{"formula": "silicon (Si)", "case": "Cr at an interstitial site next to a Ge substitutional (Cr_i–Ge_Si), charge +1, spin 5/2, about C2v symmetry, nucleus: Si with 4 Si at 2.33 to 2.42 Å and 1 Cr at 2.47 Å, 2.47 Å from the atom with the most spin, mean of 2 alike", "xc": "DD-PBE0 on HSE06 geometries", "remark": "the isotropic part lacks core polarization", "Si-29 contact hyperfine constant [MHz]": 6.77, "b(²⁹Si) (A∥ = a + 2b) [MHz]": 0.92}
{"formula": "4H-SiC", "sg": "P63mc", "case": "P on C's site next to a vacancy of C, 4H polytype, charge 0, spin 1/2, on the hexagonal site of C and the quasi-cubic site of C, about Cs symmetry, nucleus: Si with 4 C at 1.88 to 1.89 Å, 3.11 Å from the atom with the most spin, mean of 2 alike", "xc": "DD-PBE0 on HSE06 geometries", "remark": "this charge is never the stable one; the isotropic part lacks core polarization", "Si-29 contact hyperfine constant [MHz]": -10.0, "b(²⁹Si) (A∥ = a + 2b) [MHz]": -0.76}
{"formula": "low quartz (silica)", "case": "H at an interstitial site next to a substitutional As impurity at the Si site (H_i–As_Si), charge +1, spin 1/2, about C1 symmetry, nucleus: Si with 4 O at 1.60 to 1.65 Å, 3.19 Å from the atom with the most spin", "xc": "DD-PBE0 on HSE06 geometries", "remark": "this charge is never the stable one; the isotropic part lacks core polarization", "Si-29 contact hyperfine constant [MHz]": -14.4, "b(²⁹Si) (A∥ = a + 2b) [MHz]": -1.48}
{"formula": "β-silicon nitride", "case": "Ti at an interstitial site (Ti_i), charge 0, spin 1, about Ci symmetry, nucleus: Si with 4 N at 1.74 to 1.76 Å, 2.71 Å from the atom with the most spin, mean of 2 alike", "xc": "hybrid DFT (HSE06)", "remark": "this charge is never the stable one; the isotropic part lacks core polarization", "Si-29 contact hyperfine constant [MHz]": 11.4, "b(²⁹Si) (A∥ = a + 2b) [MHz]": 1.10}
{"formula": "sinoite (disilicon dinitride oxide)", "case": "H at an interstitial site next to an O-on-N antisite defect (H_i–O_N), charge +1, spin 1/2, about C1 symmetry, nucleus: Si with 1 O at 1.62 Å and 3 N at 1.72 to 1.73 Å, 2.85 Å from the atom with the most spin", "xc": "PBEsol on HSE06 geometries", "remark": "this charge is never the stable one; the isotropic part lacks core polarization", "Si-29 contact hyperfine constant [MHz]": -0.91, "b(²⁹Si) (A∥ = a + 2b) [MHz]": -0.56}
{"formula": "zinc-blende SiGe", "case": "silicon–germanium divacancy (V_Si–V_Ge), an ordered alloy, charge -3, spin 1/2, about C1 symmetry, nucleus: Si with 3 Ge at 2.41 to 2.51 Å, 4.28 Å from the atom with the most spin", "xc": "PBEsol on HSE06 geometries", "remark": "sensitive to the k-mesh; rough, as it's sensitive to the k-mesh; the isotropic part lacks core polarization", "Si-29 contact hyperfine constant [MHz]": -55.3, "b(²⁹Si) (A∥ = a + 2b) [MHz]": -5.25}
{"formula": "zircon-type hafnium silicate", "case": "O vacancy (V_O), charge +1, spin 1/2, about Cs symmetry, nucleus: Si with 3 O at 1.61 Å, with the most spin", "xc": "hybrid DFT (HSE06)", "remark": "this charge is never the stable one; the isotropic part lacks core polarization", "Si-29 contact hyperfine constant [MHz]": -517, "b(²⁹Si) (A∥ = a + 2b) [MHz]": -41.8}